## AgHgInTe3 (silver mercury indium telluride) (Cm), Cm ordered phase, 57% dissimilar pairs
DFT (r2SCAN) results
energy relative to the Cm order with 71% unlike pairs: 11.62 meV/atom